| compound | symmetry | system | method | remark | result |
|---|---|---|---|---|---|
| H-terminated Ge(001)-(2×1) | - | reaction Si2H6(g) + H* → Si2H5* + H2(g) (exchange with a surface group; the molecule's Si atom gives one of its own H atoms to the leaving group, and takes the surface's) at a surface Ge atom, periodic surface cell, 2.56 nm² | HSE06-D3(BJ)//r2SCAN+rVV10 | not checked against measurements | adsorption energy before reaction (negative if bound) -0.56 eV; reaction energy (from the separated reactants to the separated products) -0.63 eV; reaction energy (from the separated reactants to the adsorbed products, before desorption) -0.71 eV; desorption energy of the gaseous product 0.08 eV |
| (101) face of alpha-cristobalite SiO2 carrying 4.9 hydroxyls per square nanometre as single silanols | - | C atom (in C3H9O4Si; bonded to 3 H and C) of the adsorbed product of the step O-SiHMe(OEt)* + O3 → O-SiH(OEt)(OOOMe)* (earlier: SiHMe(OEt)2 binds at O-H and loses OEt as EtOH), θ = 0.61 nm⁻² | r2SCAN+rVV10 | the product may have lower forms | bond length C-H 1.09 Å; bond length C-C 1.51 Å; height above the adsorbate-free surface's top heavy atom 1.6 Å |
| MgO | Fm-3m | interstitial P, charge +3 | HSE06 (partly with r2SCAN force constants) + T-matrix | not checked against measurements; the defect's scattering is probably a little low; a charged defect's resonance can depend on the cell's size | lowest resonant phonon-scattering frequency (sharp or broad, from the scattering phase shifts) 4.9 THz |
| argutite (GeO2) | - | iridium atom occupying a germanium lattice site (Ir_Ge), ground-state configuration in each charge state | HSE | not checked against measurements | transition level above valence band (0/-1) 2.81 eV; pressure coefficient of the transition level's height above the valence band (0/-1) 14 meV/GPa; pressure coefficient of the transition level's depth below the conduction band (0/-1) 39 meV/GPa |
| HfZrO4 | #7 | silicon–aluminum complex (Si_Hf–Al_Hf), polar orthorhombic phase, Hf and Zr in alternate (001) planes, charge 0, spin 1/2, about C1 symmetry, nucleus: Zr with 7 O at 2.05 to 2.32 Å, 3.44 Å from the atom with the most spin | HSE | a lower, rearranged state exists; the isotropic part is numerically unsure by about 3 MHz; the isotropic part lacks core polarization | isotropic ⁹¹Zr hyperfine coupling a 3.60 MHz |
| IM2 in aqueous HF2⁻/NH4⁺ cleavage of the Si–O bond of the SiO2 model cluster Si(OSiH3)(OH)2–OH | - | 3 further explicit waters, etchant at 1 mol/L, its parts already together, associative path; at this point: adduct | B3LYP-D4/C-PCM | - | Si-O distance (bond to the leaving group) 1.663 Å; Si-F distance (new bond) 1.705 Å; angle between the new bond and the bond to the leaving group 93 degrees |
| GaP | #216 | Te substituting for P at the Ga core of the Lomer edge dislocation, Burgers vector 1/2⟨110⟩, line along ⟨110⟩, glide plane (001), core structure: 5/7 ring, one defect per 15.4 Å of line | r²SCAN | the crystal between the cell's cores is strongly sheared | distance from Te to its nearest atom (in the bulk, charge +1) 2.64 Å; Löwdin charge of Te (in the bulk, charge +1) 0.32 e |
| an O vacancy with added N near the interface of SiO2 on the polar faces of GaN | - | 0.7 Å into the amorphous SiO2 from interface 1, the Ga face, (0001), of GaN against SiO2 | HSE | one site in one model; this method missed its lab check | isotropic N-14 hyperfine coupling of the atom with the most spin (charge state 0) 29.1 MHz |
| non-crystalline In-Zn oxide of metal composition In:Zn = 1:2 | - | In atom (with a share of the trapped electrons; neighbours O at 2.14, 2.15 and 2.20 Å; nearest metal Zn at 2.58 Å; 1.81 Å from the defect) at an O vacancy (charge 0; the missing O was bonded to 2 In and 2 Zn; nearest metals In at 1.8 Å, Zn at 1.8 Å, Zn at 2.5 Å, In at 2.7 Å and Zn at 3.1 Å) | LAK ΔSCF on r2SCAN geometries | not checked against measurements; a learned potential made the glass | core-level In 3d binding-energy shift (relative to its element's mean in the defect-free film) -0.27 eV |
| non-crystalline In-Zn oxide of metal composition In:Zn = 2:1 | - | O atom (bonded to 2 In and 2 Zn; 2.90 Å from the defect) at an O vacancy (charge 0; the missing O was bonded to 4 In; nearest metals In at 1.4 Å, In at 2.0 Å, In at 2.4 Å, In at 2.8 Å and Zn at 3.7 Å) | r²SCAN | such values missed their lab check; a learned potential made the glass | quadrupole coupling C_Q of ¹⁷O 4.01 MHz; field-gradient asymmetry η 0.43 |
| β-Si3N4 | P63/m | Al on Si's site next to Si on N's site, on the N site with 3 Si neighbours at a mean 1.73 Å, net spin 1 μB at charge +3 and 0 μB at charge +2, in a metastable form at charge +2 | HSE | one charge is never the lowest (negative U); such values missed their lab check | emission width at 0 K (electron capture at charge +3) 0.66 eV |
| gas-phase dissociative ionization e⁻ + La(OEt)3 → La(OEt)2⁺ + OEt + 2 e⁻ | - | - | r2SCAN-D4//ωB97X-D3(BJ) | not checked against measurements; a structure keeps a stray imaginary mode | thermochemical threshold energy at 0 K 9.07 eV |
| free-standing 4-cation-layer (0001) slab of hexagonal P-3m1 La2O3 | - | 3 × (O → 2 F) on every face per 53 Å² cell, 2×2 surface cell, indices w.r.t. the 3.9 × 3.9 × 6.1 Å cell | r2SCAN+rVV10 | not checked against measurements; the film left that phase as it relaxed, and what it became depends on the search; the phase may yet survive in DFT | spacing between cation layers 1 and 2 (counted from the surface, mean of both faces) 3.290 Å; spacing between cation layers 2 and 3 (counted from the surface, mean of both faces) 3.160 Å |
| monoclinic ZrO2 | - | niobium–chlorine complex (Nb_Zr–Cl_O), ground-state configuration in each charge state | DD-r2SCAN | the supercell may bias an open shell's anisotropy; not checked against measurements | lowest principal value of the elastic dipole (positive if it expands the crystal) (charge 0) -3.4 eV; middle principal value of the elastic dipole (positive if it expands the crystal) (charge 0) 4.0 eV; highest principal value of the elastic dipole (positive if it expands the crystal) (charge 0) 18.7 eV |
| reaction Ru(EtCp)(dmpd)* → Ru(cyclo[C(CH2CH3)CCHCHCH])(dmpd)* + H* on Ru(10-15) precovered with 1.2 (EtCp) per nm² | - | 1.69 nm² cell, dmpd: 2,4-dimethylpentadienyl | harmonic transition-state theory on optB88-vdW//rev-vdW-DF2 | the same calculation in rev-vdW-DF2 missed its lab check on clean surfaces' barriers; may be too fast, as any rise to the separated fragments isn't counted | log10 of the forward rate constant in s⁻¹ (200 °C) 1.3; log10 of the forward rate constant in s⁻¹ (300 °C) 3.2; log10 of the forward rate constant in s⁻¹ (400 °C) 4.6; log10 of the reaction probability per collision from the gas (300 °C, if the layer doesn't block it) 0.0 |
| three-coordinate B bonded to three Ge atoms in place of a dangling-bond Ge near the HfO2/Ge(001) boundary | - | d = 0.6 Å into Ge, interface 2: lower Ge(001)/HfO2 | r²SCAN | one site in one model; not checked against measurements | passivation reaction energy (negative if exothermic) exchanging atoms with α-rhombohedral B and Ge (Fermi level at mid-gap of Ge) 1.46 eV |
| non-crystalline Ga-Zn oxide of metal composition Ga:Zn = 5:1 | - | Ga atom (bonded to 4 O; 3.02 Å from the defect) at interstitial H (charge +1; as a hydroxyl; nearest metals Ga at 2.4 Å, Ga at 2.4 Å, Ga at 2.8 Å, Zn at 2.9 Å and Ga at 3.0 Å) | r²SCAN | not checked against measurements; a learned potential made the glass; without the cell's charged background, about 0.2 eV higher per unit of positive charge; with the core hole its sign may differ | initial-state Ga 1s binding-energy shift (relative to its element's mean in the defect-free film) 0.18 eV; initial-state Ga 1s binding-energy shift (relative to the same atom without the defect) 0.15 eV |
| isolated Ag_ad on W(110) (biaxial tension, ε = 3%) | - | - | r2SCAN+rVV10 | not checked against measurements | hopping diffusion barrier in the easiest direction 0.226 eV |
| InAlP2 | #115 | gold atom occupying an indium lattice site (Au_In) | r²SCAN | - | distance from the Au atom to its nearest neighbour, P (charge +1) 2.44 Å; displacement of the Au atom from the lattice site (charge +1) 0.02 Å; distance from the Au atom to its nearest neighbour, P (charge -1) 2.45 Å; displacement of the Au atom from the lattice site (charge -1) 0.03 Å; distance from the Au atom to its nearest neighbour, P (charge -2) 2.45 Å; displacement of the Au atom from the lattice site (charge -2) 0.03 Å |
| TaSi2 | #180 | lanthanum diffusion via vacancies, at a Si lattice site with a paired Si vacancy, rich limits bounded by the pure elements or by spontaneously forming vacancies, no competing compounds included | optB86b-vdW on r2SCAN geometries | the same calculation in r2SCAN missed its lab check; diffusion in real samples may be far faster | activation energy of diffusion with equilibrium vacancies (Ta-rich) 1.34 eV; activation energy of diffusion with equilibrium vacancies (Si-rich) 2.02 eV |
| reaction Al(acac)(CH3)2* → Al(acac)(CH3)* + CH3* on Al/Cu-terminated η2-CuAl(001) (axes b < c < a) | - | acac: acetylacetonate | rev-vdW-DF2 | this method missed its lab check | activation barrier from the adsorbed reactant 0.36 eV; energy of the transition state relative to the gas-phase reactant -1.85 eV |
| the reaction HF* → F* + H* on Si-terminated PtSi(011) (axes b < a < c) precovered with 5.7 F per nm² | - | 1.58 nm² cell | harmonic transition-state theory on rev-vdW-DF2 | this method missed its lab check on clean surfaces' barriers; the surface itself rearranges; the layer rearranges into a lower form than its reference; an adsorbed state may be short-lived; counts from the reactant's rearranged layer; the top may be too high, as its layer is in a higher form than the reactant's | log10 of the backward rate constant in s⁻¹ (300 °C, per site at unit coverages) -0.2 |
| ZB InAs | - | nickel atom occupying an indium lattice site (Ni_In), neutral defect with 3 unpaired electrons, concentration 1 × 10²⁰ cm⁻³ | PBEsol (partly with r2SCAN force constants) + T-matrix and Boltzmann transport | the same calculation in r2SCAN missed its lab check; leaves out scattering by the defect's spin or reorientation; the change in the bonds probably reaches beyond the atoms calculated; from a small supercell, whose images affect the defect strongly; the host's gap nearly or wholly closes in this functional; sensitive to a small gap between the defect's levels | mean phonon-defect scattering rate (0.5 THz) 0.26 ns⁻¹; mean phonon-defect scattering rate (1 THz) 6.6 ns⁻¹; mean phonon-defect scattering rate (1.5 THz) 52 ns⁻¹; mean phonon-defect scattering rate (2 THz) 66 ns⁻¹ |
| unsupported (100) thin film of I41/amd anatase TiO2 with a thickness of 8 metal-atom layers | - | cell: 2×1, cell area: 72 Å², NH3 uptake: 4 per face per cell | one-shot HSE06 on r2SCAN+rVV10 orbitals and geometries | not checked against measurements | surface energy (mean of both faces, relative to the crystal and free NH3 at 0 K) 0.15 J/m2; energy change from the bare film (per NH3 taken up, negative if favorable) -0.609 eV |
| CoSi2 | Fm-3m | added Sb atom, having taken the site of one Si, which it pushed off | r²SCAN | not checked against measurements; a lower pair with a displaced host atom isn't counted; probably only metastable against splitting into two defects | formation energy relative to that of Sb's most stable site (extreme Co-rich limit, where a native defect costs no energy) 1.97 eV; formation energy relative to that of Sb's most stable site (extreme Si-rich limit, where a native defect costs no energy) 1.51 eV; formation energy relative to that of Sb's most stable site (chemical potentials midway between their two extremes) 1.74 eV |
| NbN | #225 | under equibiaxial tensile strain in the (110) plane, relaxed along the normal | r²SCAN | in r2SCAN the structure is unstable, or nearly so, even before it's strained | volume change (at 0.8% biaxial strain) 0.8 %; volume change (at 2% biaxial strain) 2.2 %; volume change (at 4% biaxial strain) 4.5 %; volume change (at 6% biaxial strain) 6.6 %; volume change (at 7% biaxial strain) 7.5 %; volume change (at 7.5% biaxial strain) 7.8 % |
| SiO2 layer on the 4H-SiC(11-20) surface | - | Si atom (bonded to 2 O at 1.64 Å, 1 C at 2.01 Å and 1 Si at 2.48 Å; 1.6 Å from the defect's centre; 1.3 Å into the amorphous SiO2 from the interface) at an O vacancy (charge 0; 1.7 Å into the amorphous SiO2 from the interface) in a stack | HSE06 ΔSCF | atoms' shifts narrowly missed their lab check; one small model of the interface; the frozen core made Si's shifts 12% too large in test molecules; includes this model's interface dipole | core-level Si 2p binding-energy shift (relative to the mean line inside the 4H-SiC without the defect) 1.17 eV |
| Ni2Al3 | #164 | vanadium atom occupying an aluminum lattice site, lowest of the nonequivalent sites, elemental-reference or zero-vacancy-energy bounds for the rich limits, equilibrium with other compounds disregarded | RPBE on r2SCAN geometries | not checked against measurements | solution energy (Ni-rich, V from bulk V) 0.59 eV; solution energy (Al-rich, V from bulk V) 1.58 eV |
| amorphous In-Ga-Zn oxide (In:Ga:Zn = 1:4:1) | - | In atom (bonded to 6 O; 3.69 Å from the defect) at an O vacancy (charge 0; the missing O was bonded to 1 In, 2 Ga and 1 Zn; nearest metals Ga at 1.5 Å, Zn at 1.7 Å, Ga at 2.3 Å, In at 2.3 Å and Ga at 3.5 Å) | HSE06 on r2SCAN geometries | such values missed their lab check, which had only other elements; a learned potential made the glass | quadrupole coupling C_Q of ¹¹⁵In -320 MHz |
| amorphous Al2O3 with a surface OH density of 7.2 nm⁻² | - | C atom (in a molecule with no bond to the surface; bonded to O and Ru; one of 3 alike) of intact adsorbed tricarbonyl(2,3-dimethylbutadiene)ruthenium, θ = 0.90 nm⁻² | PBEsol ΔSCF on r2SCAN+rVV10 geometries | its lab check passed, but had no case like this; one small patch, and a learned potential made the glass; the surface is metastable, as it has a lower form | core-level C 1s binding energy (from the vacuum level of the adsorbate-free surface, calibrated to one measured line) 292.76 eV |
| bixbyite In2O3 | - | titanium–nitrogen complex (Ti_In–N_O), charge +3, spin 1/2, on the In site with 6 O at a mean 2.19 Å, about C1 symmetry, nucleus: In with 5 O at 2.10 to 2.16 Å, 3.53 Å from the atom with the most spin | HSE | the isotropic part lacks core polarization | isotropic ¹¹⁵In hyperfine coupling a 4.73 MHz; axial ¹¹⁵In hyperfine coupling b (A∥ = a + 2b) 2.28 MHz |
| hydroxylated monoclinic HfO2(-111), with 2.3 terminal OH and 2.3 bridging OH per nm² | - | reaction O-H* + O-SiH(NMe2)2* → (O)2SiH(NMe2)* + HNMe2 (later ligand exchange; following O-H* + SiH(NMe2)3 → O-SiH(NMe2)2* + HNMe2; the grafted Si is bonded to one O of the surface), 1.31 nm² cell | r2SCAN+rVV10 | not checked against measurements; other bonds change too; the by-product is still bonded | reaction energy (to the adsorbed products, before desorption) 0.81 eV |